{"formula": "MoPd4", "sg": "R-3m", "case": "+0.75% biaxial strain in the (0001) plane", "xc": "MEAM (force field)", "lowest optical-branch frequency at the BZ center (negative for an imaginary mode) [cm-1]": 60.02}
{"formula": "Be2Zn2STe3", "sg": "Pmm2", "xc": "PET-MAD-S 1.6 (machine-learned potential)", "lowest optical-branch frequency at the BZ center (negative for an imaginary mode) [cm-1]": 54.14}
{"formula": "manganese aluminum (MnAl)", "sg": "Pm-3m", "case": "-1.6% biaxial strain in the (110) plane", "xc": "DFT (LDA)", "lowest optical-branch frequency at the BZ center (negative for an imaginary mode) [cm-1]": 346.9}
{"formula": "GaIn3N2As2", "sg": "Cm", "xc": "PET-MAD-S 1.6+D3(BJ) (machine-learned potential)", "lowest optical-branch frequency at the BZ center (negative for an imaginary mode) [cm-1]": 54.01}
{"formula": "CdLi2GeSe2Te2", "sg": "C2", "xc": "DFT (r2SCAN)", "lowest optical-branch frequency at the BZ center (negative for an imaginary mode) [cm-1]": 48.68, "direction-averaged optical dielectric constant": 6.518, "directionally averaged long-wavelength refractive index": 2.553}
{"formula": "CoNi2Ga", "sg": "P4/mmm", "case": "-2% uniaxial strain along [001]", "xc": "MACE-MPA-0 (machine-learned potential)", "lowest optical-branch frequency at the BZ center (negative for an imaginary mode) [cm-1]": 151.1}
{"formula": "Y2CaGeO6", "sg": "R-3", "xc": "DFT (r2SCAN)", "lowest optical-branch frequency at the BZ center (negative for an imaginary mode) [cm-1]": 155.3}
{"formula": "SnSi4Ge2C", "sg": "Pm", "xc": "DFT (PBEsol)", "lowest optical-branch frequency at the BZ center (negative for an imaginary mode) [cm-1]": 50.20}
{"formula": "AlLaLi2O4", "sg": "I-42m", "case": "+2.4% biaxial strain in the (110) plane, other dimensions held", "xc": "r²SCAN+D3(BJ)", "lowest optical-branch frequency at the BZ center (negative for an imaginary mode) [cm-1]": 157.5, "direction-averaged optical dielectric constant": 3.529, "directionally averaged long-wavelength refractive index": 1.879}
{"formula": "AgPtCaGe2", "sg": "I-4m2", "xc": "hybrid DFT (HSE06)", "lowest optical-branch frequency at the BZ center (negative for an imaginary mode) [cm-1]": 47.80}
{"formula": "Sc2SiGeS6", "sg": "R3", "case": "on the lattice of Sc2SiGeSe6", "xc": "HSE06+D3(BJ)", "lowest optical-branch frequency at the BZ center (negative for an imaginary mode) [cm-1]": 103.2}
{"formula": "cubic antiperovskite AuCa3N", "xc": "DFT (r2SCAN)", "lowest optical-branch frequency at the BZ center (negative for an imaginary mode) [cm-1]": 68.36}
{"formula": "α-nitrogen", "sg": "Pa-3", "case": "at 2 GPa", "xc": "rVV10", "remark": "doubtful: the result may have an error that comes from the set-up or the analysis", "lowest optical-branch frequency at the BZ center (negative for an imaginary mode) [cm-1]": 12.60}
{"formula": "MgCd4S5", "sg": "I-4m2", "xc": "SevenNet-l3i5 (machine-learned potential)", "lowest optical-branch frequency at the BZ center (negative for an imaginary mode) [cm-1]": 40.10}
{"formula": "NiPt2Sc", "sg": "P4/mmm", "xc": "DFT (LDA)", "lowest optical-branch frequency at the BZ center (negative for an imaginary mode) [cm-1]": 114.8}
{"formula": "Ni2LaPN", "sg": "Cmcm", "xc": "PET-MAD-S 1.6 (machine-learned potential)", "lowest optical-branch frequency at the BZ center (negative for an imaginary mode) [cm-1]": 104.7}
{"formula": "Al2CuZr", "sg": "Cmcm", "xc": "PET-OMat-S (machine-learned potential)", "lowest optical-branch frequency at the BZ center (negative for an imaginary mode) [cm-1]": 105.9}
{"formula": "orthorhombic copper germanate", "case": "-1.5% uniaxial strain along [010], other dimensions held", "xc": "CHGNet 0.3.0+D3(BJ) (machine-learned potential)", "remark": "not the ground state", "lowest optical-branch frequency at the BZ center (negative for an imaginary mode) [cm-1]": 39.78}
{"formula": "Pt7Au", "sg": "Fm-3m", "xc": "GFN1-xTB (tight binding)", "lowest optical-branch frequency at the BZ center (negative for an imaginary mode) [cm-1]": 77.49}
{"formula": "Zn4NiLu", "sg": "P-6m2", "xc": "DFT (PBEsol)", "lowest optical-branch frequency at the BZ center (negative for an imaginary mode) [cm-1]": 60.70, "phonon contribution to the basal-plane electrical resistivity at 300 K [micro-ohm cm]": 28.31, "phonon-limited electrical resistivity ρ_c at 300 K [micro-ohm cm]": 17.81, "electron-phonon coupling strength λ": 0.506, "mean free path l_e of conduction electrons at 300 K [nm]": 6.025}
{"formula": "CaLi2Cl2Br2", "sg": "Cmmm", "xc": "DFT (r2SCAN)", "lowest optical-branch frequency at the BZ center (negative for an imaginary mode) [cm-1]": -96.73, "direction-averaged optical dielectric constant": 2.914, "directionally averaged long-wavelength refractive index": 1.707}
{"formula": "TiCoPtAl", "sg": "I-4m2", "xc": "hybrid DFT (HSE06)", "lowest optical-branch frequency at the BZ center (negative for an imaginary mode) [cm-1]": 135.0}
{"formula": "NiHg", "sg": "Pm-3m", "case": "-2.25% biaxial strain in the (001) plane, other dimensions held", "xc": "DFT (PBEsol)", "lowest optical-branch frequency at the BZ center (negative for an imaginary mode) [cm-1]": 204.9}
{"formula": "Na2BaSiSe4", "sg": "I-42m", "xc": "DFT (PBEsol)", "lowest optical-branch frequency at the BZ center (negative for an imaginary mode) [cm-1]": 56.33, "direction-averaged optical dielectric constant": 5.117, "directionally averaged long-wavelength refractive index": 2.262, "optical anisotropy Δn (n_e − n_o)": 0.064}